{"compound": "Cr3Fe", "space_group": "Cmmm", "method": "r2SCAN", "plasma frequency [eV]": 2.05, "root-mean-square Fermi velocity [×10⁵ m/s]": 2.69, "resistivity–mean free path product (ρλ) [×10⁻¹⁶ Ω m²]": 32.9, "minimum plasma frequency [eV]": 1.70, "maximum plasma frequency [eV]": 2.31, "figure of merit ρλ along the optimal transport axis [×10⁻¹⁶ Ω m²]": 26.7}
{"compound": "La2Pt6Sn", "space_group": "C2/m", "method": "r2SCAN", "plasma frequency [eV]": 3.11, "root-mean-square Fermi velocity [×10⁵ m/s]": 4.26, "resistivity–mean free path product (ρλ) [×10⁻¹⁶ Ω m²]": 23.8, "minimum plasma frequency [eV]": 2.86, "maximum plasma frequency [eV]": 3.43, "figure of merit ρλ along the optimal transport axis [×10⁻¹⁶ Ω m²]": 19.1}
{"compound": "BaHfZnAs3", "space_group": "P21/m", "method": "r2SCAN+rVV10", "plasma frequency [eV]": 2.43, "root-mean-square Fermi velocity [×10⁵ m/s]": 3.76, "resistivity–mean free path product (ρλ) [×10⁻¹⁶ Ω m²]": 35.2, "minimum plasma frequency [eV]": 1.48, "maximum plasma frequency [eV]": 3.13, "figure of merit ρλ along the optimal transport axis [×10⁻¹⁶ Ω m²]": 23.0}
{"compound": "Rh2CrGa", "space_group": "I4/mmm", "method": "r2SCAN", "plasma frequency [eV]": 2.28, "root-mean-square Fermi velocity [×10⁵ m/s]": 2.57, "resistivity–mean free path product (ρλ) [×10⁻¹⁶ Ω m²]": 27.3, "minimum plasma frequency [eV]": 1.64, "maximum plasma frequency [eV]": 3.21, "figure of merit ρλ along the optimal transport axis [×10⁻¹⁶ Ω m²]": 16.2}
{"compound": "Zr3Zn5", "space_group": "Cmmm", "method": "r2SCAN", "plasma frequency [eV]": 3.56, "root-mean-square Fermi velocity [×10⁵ m/s]": 4.72, "resistivity–mean free path product (ρλ) [×10⁻¹⁶ Ω m²]": 18.8, "minimum plasma frequency [eV]": 3.35, "maximum plasma frequency [eV]": 3.67, "figure of merit ρλ along the optimal transport axis [×10⁻¹⁶ Ω m²]": 17.4}
{"compound": "CaLaTeSe", "space_group": "R3m", "method": "r2SCAN+rVV10", "plasma frequency [eV]": 3.46, "root-mean-square Fermi velocity [×10⁵ m/s]": 5.40, "resistivity–mean free path product (ρλ) [×10⁻¹⁶ Ω m²]": 23.1, "minimum plasma frequency [eV]": 3.03, "maximum plasma frequency [eV]": 3.65, "figure of merit ρλ along the optimal transport axis [×10⁻¹⁶ Ω m²]": 21.0}
{"compound": "WNi2Ir", "space_group": "Pmmn", "method": "r2SCAN", "plasma frequency [eV]": 3.77, "root-mean-square Fermi velocity [×10⁵ m/s]": 3.08, "resistivity–mean free path product (ρλ) [×10⁻¹⁶ Ω m²]": 12.0, "minimum plasma frequency [eV]": 2.85, "maximum plasma frequency [eV]": 4.56, "figure of merit ρλ along the optimal transport axis [×10⁻¹⁶ Ω m²]": 9.09}
{"compound": "MoCr8", "space_group": "I4/mmm", "method": "r2SCAN", "plasma frequency [eV]": 2.76, "root-mean-square Fermi velocity [×10⁵ m/s]": 4.83, "resistivity–mean free path product (ρλ) [×10⁻¹⁶ Ω m²]": 32.4, "minimum plasma frequency [eV]": 2.57, "maximum plasma frequency [eV]": 3.11, "figure of merit ρλ along the optimal transport axis [×10⁻¹⁶ Ω m²]": 25.2}
{"compound": "TiRh2Sn2", "space_group": "Pmmn", "method": "r2SCAN", "plasma frequency [eV]": 2.74, "root-mean-square Fermi velocity [×10⁵ m/s]": 3.69, "resistivity–mean free path product (ρλ) [×10⁻¹⁶ Ω m²]": 26.4, "minimum plasma frequency [eV]": 1.31, "maximum plasma frequency [eV]": 3.25, "figure of merit ρλ along the optimal transport axis [×10⁻¹⁶ Ω m²]": 18.9}
{"compound": "BaAu6Zn12", "space_group": "R-3m", "method": "r2SCAN", "plasma frequency [eV]": 4.65, "root-mean-square Fermi velocity [×10⁵ m/s]": 7.47, "resistivity–mean free path product (ρλ) [×10⁻¹⁶ Ω m²]": 18.0, "minimum plasma frequency [eV]": 4.52, "maximum plasma frequency [eV]": 4.71, "figure of merit ρλ along the optimal transport axis [×10⁻¹⁶ Ω m²]": 17.6}
{"compound": "NiV2Te4", "space_group": "C2/m", "method": "r2SCAN", "plasma frequency [eV]": 1.02, "root-mean-square Fermi velocity [×10⁵ m/s]": 1.84, "resistivity–mean free path product (ρλ) [×10⁻¹⁶ Ω m²]": 92.3, "minimum plasma frequency [eV]": 0.91, "maximum plasma frequency [eV]": 1.10, "figure of merit ρλ along the optimal transport axis [×10⁻¹⁶ Ω m²]": 79.0}
{"compound": "Ca2Ru2Al", "space_group": "Immm", "method": "r2SCAN", "plasma frequency [eV]": 4.60, "root-mean-square Fermi velocity [×10⁵ m/s]": 6.34, "resistivity–mean free path product (ρλ) [×10⁻¹⁶ Ω m²]": 15.6, "minimum plasma frequency [eV]": 2.10, "maximum plasma frequency [eV]": 6.23, "figure of merit ρλ along the optimal transport axis [×10⁻¹⁶ Ω m²]": 9.23}